DFT results

r²SCAN+rVV10 run on potassium gallium aluminum silicide (K2GaAlSi2) (space group P-4m2, tetragonal) finished: cell volume per atom = 24 Å³/atom
r²SCAN+rVV10 run on strontium gallium iodide (Sr2Ga2I) (space group P6_3/mmc, hexagonal) finished: total magnetic moment per atom = 0.0 Bohr magnetons per atom
DFT (r2SCAN) run on PtThTe (space group P4/nmm) finished: density = 11.58 g/cm3, D(E_F) = 0.288 per eV per atom
r²SCAN+rVV10 run on cesium lithium vanadium chloride (Cs2LiVCl6) (space group Fm-3m, cubic) finished: maximum atomic magnetic moment μ_max = 1.74 Bohr magnetons, spontaneous magnetization = 0.00 T, energy of the lowest non-ferromagnetic order relative to the ferromagnetic state = -1 meV per magnetic atom
DFT (r2SCAN) run on BaTl2In2 intermetallic (space group I4/mmm, tetragonal) finished: cell volume per atom = 32 Å³/atom
PBEsol, Reuss's bound at 300 K run on molybdenum aluminum silicide (MoAlSi) (space group P3_212, trigonal) finished: PBEsol-calculated K_Reuss at 300 K = 181.9 GPa
r²SCAN+rVV10 run on HgZnGeSe4 (space group I-4, tetragonal) finished: cell volume per atom = 25 Å³/atom
scattering in proportion to the density of states in PBE with spin-orbit coupling run on CaMgPb intermetallic (space group P4/nmm, tetragonal), temperature: 300, doping: 20 finished: Seebeck coefficient at 300 K and an electron concentration of 10²⁰ cm⁻³ with a scattering rate proportional to the density of states = 7 μV K⁻¹, Seebeck coefficient at 300 K and a hole concentration of 10²⁰ cm⁻³ (scattering rate proportional to the DOS) = 9 μV K⁻¹
r²SCAN+rVV10 run on barium strontium titanium oxide (Ba15SrTi16O48) (space group R3m, rhombohedral) finished: formation energy from the elements = -3.5 eV per atom
DFT (r2SCAN) run on Ca2ScAsO6 (space group R-3, rhombohedral) finished: total magnetic moment per atom = 0.0 Bohr magnetons per atom
DFT (r2SCAN) run on Ca2YO3 (space group C2/m) finished: ω_p,mid/ω_p,max (principal values) = 1, average interband ε_2 from 800 to 2500 nm = 0.4, mean absorption cross section per unit volume of a small sphere in water at wavelengths from 700 to 1350 nm = 31.6 μm² per μm³, mean absorption cross section per unit volume of a small sphere in water at wavelengths from 400 to 700 nm = 36.3 μm² per μm³
r²SCAN+rVV10 run on lithium strontium antimonide (LiSrSb) (space group Pnma, orthorhombic) finished: frequency of the softest optical mode at the Brillouin-zone center = 64 cm⁻¹, highest Γ-point phonon frequency including LO–TO splitting = 349 cm⁻¹, mean wavenumber of the polar vibrational modes = 116 cm⁻¹
DFT (r2SCAN) run on Re3Be2Al intermetallic (space group P4/mmm, tetragonal) finished: density = 13.53 g/cm3, ΔE vs. competing phases = 435 meV per atom, cohesive energy = 5.56 eV per atom, D(E_F) = 0.68 per eV per atom
r²SCAN+rVV10 run on NbO2(ClO2) (space group Pnc2) finished: total magnetic moment per atom = 0.0 Bohr magnetons per atom
DFT (PBEsol) run on La2ThO4Se (space group P4/mmm), temperature: 300 finished: phonon thermal conductivity κ_ph in the best heat-conducting direction at 300 K (Boltzmann transport, PBEsol functional) = 9.54 W m⁻¹ K⁻¹, PBEsol lattice thermal conductivity along the least conductive direction at 300 K = 2.68 W m⁻¹ K⁻¹, κ_L,max/κ_L,min (PBEsol, 300 K) = 3.6, average lattice thermal conductivity of the isotopically pure crystal at 300 K (BTE, PBEsol) = 7.31 W m⁻¹ K⁻¹, mean relative phonon linewidth at 300 K (BTE, PBEsol) = 1.8 %, phonon mean free path at 50% cumulative lattice thermal conductivity at 300 K (BTE, PBEsol) = 18.1 nm
DFT (PBEsol) run on Y3Pd2Pt4In3 intermetallic (space group C2/m, monoclinic) finished: total magnetic moment per atom = 0.0 Bohr magnetons per atom
r²SCAN+rVV10 run on cesium lutetium cadmium selenide (CsLuCdSe3) (space group Cmcm, orthorhombic) finished: calculated E_g = 2.7 eV
DFT (r2SCAN) run on potassium beryllium tin antimonide (K2BeSnSb2) (space group P-6m2, hexagonal) finished: density = 3.88 g/cm3, ΔE vs. competing phases = 19 meV per atom, cohesive energy = 2.70 eV per atom
DFT (r2SCAN) run on Li2Cd2In intermetallic (space group P4/mbm, tetragonal) finished: formation energy from the elements = -0.2 eV per atom
r²SCAN, for the best-conducting or the mean polarisation run on anticotunnite dimagnesium silicide finished: lowest plasmon energy for the electric field along the most conductive direction or averaged over directions = 13.92 eV
DFT (r2SCAN) run on Li7O2BrCl2 (space group I4/mmm, tetragonal) finished: static dielectric constant = 18
r²SCAN+rVV10 run on CaZnAsF (space group R-3m, rhombohedral) finished: density = 4.61 g/cm3, ΔE vs. competing phases = 51 meV per atom, cohesive energy = 4.02 eV per atom
r²SCAN+rVV10 run on CuAuI2 (space group I-42d) finished: largest principal effective mass of holes = 0.76 m0, splitting between the top two valence bands at the VBM = 0.02 eV, smallest splitting between the lowest and next conduction bands near the conduction band minimum = 1.62 eV, minimum energy spacing between the highest and second-highest valence bands near the band edge = 0.00 eV
DFT (PBEsol) run on neodymium orthoniobate (space group C2/c, monoclinic) finished: PBEsol orientation-averaged coefficient of linear thermal expansion α at 300 K in the full quasiharmonic approximation = 12.4 ppm/°C, degree of cancellation of the positive part of the thermal expansion by negative-γ phonon modes at 300 K with the PBEsol functional = 0.0 %; vs experiment: linear thermal expansion coefficient = 10.3 10⁻⁶/K (fergusonite, dilatometry)